Computed values

| compound | system | method | remark | C_Q (e²qQ/h) of ¹⁷O [MHz] |
|---|---|---|---|---|
| amorphous InGaZnO4 with a low mass density of 5.24 g cm⁻³ | O atom (bonded to 1 In and 2 Ga; 3.81 Å from the defect) at interstitial H (charge -1; as a hydroxyl; nearest metals Zn at 2.7 Å, In at 2.7 Å, Ga at 3.0 Å, Ga at 3.1 Å and In at 3.2 Å) | HSE06 on r2SCAN geometries | such values missed their lab check; a learned potential made the glass; metals trap two of the electrons, and in HSE06 such forms are almost never as stable as charge +1; includes a lasting rearrangement of the glass | 5.95 |